{"formula": "amorphous HfO2 with 6.7 F per nm²", "case": "reaction Hf(NMe2)4 → Hf(NMe2)3* + NMe2* (Hf(NMe2)4 = tetrakis(dimethylamido)hafnium), 1.19 nm² cell, gas at 10 Pa", "xc": "transition-state theory on HSE06-D3(BJ)//r2SCAN+rVV10", "remark": "r2SCAN+rVV10 missed its lab check on sticking probabilities; a lower path may exist; one patch of a glass that a learned potential made; the saddle may be that of another motion; the slab has a lower form", "activation energy for reaction out of the adsorbed state from the Arrhenius equation at 250 °C [eV]": 1.28, "log10[k(250 °C)/s⁻¹] for the adsorbed precursor state reacting": 3.1, "log10(k_−1/s⁻¹) for the reverse step at 250 °C": -0.5, "log10 of the forward rate per site in s⁻¹ at 250 °C, ignoring the reverse reaction": 3.0}
{"formula": "bare (0001) face of ruthenium", "case": "reaction [C3H3N2]* + HfCl4 → Cl* + [C3H3N2]HfCl3* at a full inhibitor layer of imidazole (bound by imidazole → C3H3N2* + ½ H2; 4.4 per nm²), 1.57 nm² slab cell, gas phase at 10 Pa", "xc": "transition-state theory on optB88-vdW//r2SCAN+rVV10", "remark": "not checked against measurements; from a constrained structure, not a true saddle; the top may be a constrained point on the way into the layer; with estimated vibrations", "activation energy for reaction out of the adsorbed state from the Arrhenius equation at 250 °C [eV]": 1.02, "log10[k(250 °C)/s⁻¹] for the adsorbed precursor state reacting": 3.3, "log10(k_−1/s⁻¹) for the reverse step at 250 °C": 1.1, "log10 of the forward rate per site in s⁻¹ at 250 °C, ignoring the reverse reaction": 3.2}
{"formula": "bare (110) face of tungsten", "case": "reaction [C6H5O3P]H* + Hf(NMe2)4 → [C6H5O3P]Hf(NMe2)3* + HNMe2 (Hf(NMe2)4 = tetrakis(dimethylamido)hafnium) at a full inhibitor layer of phenylphosphonic acid (bound by PhPO3H2 → PC6H6O3* + ½ H2; 2.0 per nm²), supercell area of 1.48 nm²", "xc": "optB88-vdW//r2SCAN+rVV10", "remark": "not checked against measurements; other bonds change too", "ΔE, separated reactants → adsorbed products [eV]": -3.41, "overall energy change of reaction from isolated reactants to isolated products [eV]": -3.13}
{"formula": "bare TiN(100) surface", "case": "reaction MoO2Cl2 → MoO2Cl* + Cl* at a full inhibitor layer of butanoic acid (bound by nPrCOOH → C4H7O2* + ½ H2; 5.6 per nm²), supercell area of 1.78 nm²", "xc": "rev-vdW-DF2//r2SCAN+rVV10", "remark": "not checked against measurements; from a constrained structure, not a true saddle; its electronic state is in doubt; the adsorbed precursor is ionized, so this holds only at about one per cell", "energy barrier with respect to the adsorbed state [eV]": 3.37}
{"formula": "amorphous SiO2 with a methylated surface, used as a model of SiOCH, having 2.8 Si-CH3 and 1.4 OH per square nanometer", "case": "reaction O-H* + Mn(iPr-amd)2 → O-Mn(iPr-amd)* + HiPr-amd (Mn(iPr-amd)2 = bis(N,N'-diisopropylacetamidinato)manganese), 1.45 nm² slab cell, gas phase at 10 Pa", "xc": "transition-state theory on HSE06-D3(BJ)//r2SCAN+rVV10", "remark": "r2SCAN+rVV10 missed its lab check on sticking probabilities; an upper limit; no saddle was found; one patch of a glass that a learned potential made; the slab may have a lower form", "log10 of the reaction probability per surface collision at 250 °C": 0.0}
{"formula": "bare Cu(111)", "case": "reaction [C4H7O2]* + HfCp(NMe2)3 → NMe2* + [C4H7O2]Hf(C5H5)(NMe2)2* (HfCp(NMe2)3 = (cyclopentadienyl)tris(dimethylamido)hafnium) at a full inhibitor layer of butanoic acid (bound by nPrCOOH → C4H7O2* + ½ H2; 6.1 per nm²), 1.48 nm² cell, gas at 10 Pa", "xc": "transition-state theory on r2SCAN+rVV10", "remark": "not checked against measurements; a surface atom is drawn up, over an unknown barrier; from a constrained structure, not a true saddle; the final products' energy is unknown; with estimated vibrations", "log10 of the net rate per site in s⁻¹ at 150 °C, for this reaction in the absence of competing ones": -66.8, "log10 of the net rate per site in s⁻¹ at 250 °C, for this reaction in the absence of competing ones": -54.5, "log10 of the net rate per site in s⁻¹ at 350 °C, for this reaction in the absence of competing ones": -46.2}
{"formula": "amorphous Al2O3 with 7.2×10¹⁴ OH/cm²", "case": "reaction O-H* + MoO2(acac)2 → O-MoO2(acac)* + Hacac (MoO2(acac)2 = bis(acetylacetonato)dioxomolybdenum) at a full inhibitor layer of bis(dimethylamino)dimethylsilane (bound by SiMe2(NMe2)2 + H* → SiC4H12N* + C2H7N; 1.8 per nm²), 1.11 nm² slab cell, gas phase at 10 Pa", "xc": "transition-state theory on HSE06-D3(BJ)//r2SCAN+rVV10", "remark": "not checked against measurements; a higher saddle may lie on the way; an unconfirmed saddle; crowded by its periodic images; one patch of a glass that a learned potential made; the slab has a lower form; with estimated vibrations", "log10 of the net rate per site in s⁻¹ at 150 °C, for this reaction in the absence of competing ones": -5.4, "log10 of the net rate per site in s⁻¹ at 250 °C, for this reaction in the absence of competing ones": -5.2, "log10 of the net rate per site in s⁻¹ at 350 °C, for this reaction in the absence of competing ones": -5.1}
{"formula": "a-Si3N4 with 4.3 NH2/nm² and 4.3 NH/nm²", "case": "tetrakis(dimethylamido)hafnium adsorbed on a full inhibitor layer of (3-aminopropyl)triethoxysilane (bound by APTES → SiC9H22NO3* + H*; 1.7 per nm²), supercell area of 1.16 nm²", "xc": "transition-state theory on optB88-vdW//r2SCAN+rVV10", "remark": "not checked against measurements; one patch of a glass that a learned potential made; the reference layer relaxed to a lower form; the slab has a lower form; with estimated vibrations", "log10(k_des/s⁻¹) for molecular desorption at 150 °C": 10.2, "log10(k_des/s⁻¹) for molecular desorption at 250 °C": 13.0}
{"formula": "(0001)-oriented 4H-SiC whose topmost Si atoms each carry one OH", "case": "reaction O-H* + Ru(dmbd)(CO)3 → O-Ru(CO)3(dmbd·H)* (Ru(dmbd)(CO)3 = tricarbonyl(2,3-dimethylbutadiene)ruthenium), supercell area of 0.98 nm²", "xc": "optB88-vdW//r2SCAN+rVV10", "remark": "not checked against measurements; on the hexagonally stacked one of this polytype's two terraces", "ΔE, separated reactants → adsorbed products [eV]": 0.56}
{"formula": "bare (110) face of molybdenum", "case": "reaction CH3O3S* → CH3* + O3S* at a full inhibitor layer of methanesulfonic acid (bound by MeSO3H → CH3SO3* + ½ H2; 5.9 per nm²), supercell area of 1.54 nm²", "xc": "rev-vdW-DF2//r2SCAN+rVV10", "remark": "r2SCAN+rVV10 missed its lab check on layers' densities and losses; from a constrained structure, not a true saddle; its electronic state is in doubt; other bonds change too; the path was followed in a higher electronic state; the saddle may be that of another motion", "energy barrier to reaction [eV]": 1.38}
{"formula": "clean C54-TiSi2(001)", "case": "reaction C2H5O* → C2H4 + OH* at a full inhibitor layer of ethanol (bound by EtOH → C2H5O* + H*; 5.1 per nm²), supercell area of 1.57 nm²", "xc": "transition-state theory on optB88-vdW//r2SCAN+rVV10", "remark": "r2SCAN+rVV10 missed its lab check on layers' densities and losses; the slab has a lower form", "E_A (Arrhenius) for volatile product desorption at 250 °C [eV]": 0.35, "log10 k_des (k_des in s⁻¹) for the gaseous product at 250 °C": 11.7}
{"formula": "Si(110) at 1 ML H coverage (one H on every top-layer Si)", "case": "reaction Si-H* + MoOCl4 → Si-Cl* + MoHOCl3, supercell area of 1.25 nm²", "xc": "HSE06-D3(BJ)//r2SCAN+rVV10", "remark": "not checked against measurements; the gaseous product is hardly bound there", "ΔE, separated reactants → adsorbed products [eV]": -0.42}
{"formula": "bare cubic TaN(100), distorted", "case": "reaction Ru(acac)3 → C15H20O6Ru* + H* (by C-H scission, on the surface's metal atoms; Ru(acac)3 = tris(acetylacetonato)ruthenium), 1.54 nm² cell", "xc": "optB88-vdW//r2SCAN+rVV10", "remark": "r2SCAN+rVV10 missed its lab check on barriers; crowded by its periodic images; its electronic state is in doubt; the adsorbed molecule has a nearly broken bond; the ideal slab's distortion is peculiar to this cell", "energy barrier with respect to the adsorbed state [eV]": 0.73}